Simulation summary

rev-vdW-DF2 on r2SCAN+rVV10 geometries gives one N2 molecule in GeSe with an amorphous structure (at one cell's lowest site, centred 2.8 Å from the nearest atom of the undisturbed glass, closest contact N to Se 2.94 Å) (remark: not checked against measurements; a learned potential made the glass) a ΔE_sol (free gas → dissolved state, negative if exothermic) of 0.34 eV.